With DFT (LDA), we obtain for Sn4Hf3GeN8 (Pm) an electron effective mass m* of 0.46 m₀.
With DFT-PBE, we obtain for a vanadium atom occupying a tungsten lattice site in a sheet of tungsten(IV) selenide (WSe2) (1 in 12) a work function φ of 5.2 eV.